Hg on Al's site in wurtzite AlN (P63mc) (charge +1, spin 1, about Cs symmetry, nucleus: Al with 4 N at 1.87 to 1.89 Å, 1.89 Å from the atom with the most spin, mean of 2 alike) was studied in HSE06 hybrid DFT (remark: the isotropic part lacks core polarization), where its ²⁷Al isotropic hyperfine coupling constant equals -12.2 MHz and its axial part b of the aluminum-27 hyperfine interaction (A∥ = A_iso + 2b) equals 0.42 MHz.

Within PBEsol on HSE06 geometries, Y_Al-Vac_O in alpha-Al2O3 (charge -1, spin 1/2, about C1 symmetry, nucleus: Al with 5 O at 1.88 to 2.07 Å, 2.87 Å from the atom with the most spin) (remark: the isotropic part lacks core polarization) is found to have a ²⁷Al isotropic hyperfine coupling constant of 407 MHz and an axial part b of the aluminum-27 hyperfine interaction (A∥ = A_iso + 2b) of 13.3 MHz.